Computed values

The In_Zn-N_O complex in wurtzite zinc(II) oxide was studied in HSE06 hybrid DFT, where its E_bind for Fermi level in the middle of the gap (> 0 is attractive) equals 0.79 eV, its E_bind for Fermi level at the conduction band minimum (> 0 is attractive) equals 0.91 eV and its E_bind for neutral pair from neutral constituents (> 0 is attractive) equals 2.05 eV. Within r2SCAN meta-GGA, the B_Si-Ge_Si complex in c-silicon is found to have an E_bind for (B_Si–Ge_Si) (q = -1) formed from B_Si (q = -1) + Ge_Si (q = 0) (> 0 is attractive) of -0.03 eV.